r²SCAN gives Ge7S2SeTe4 (R3m) (+0.8% biaxial strain in the (0001) plane) a hole mass (harmonic mean over directions) of 0.385 m_e, an energy relative to the unstrained cell of 0.885 meV/atom and a mean in-plane stress, positive in tension of 0.736 GPa.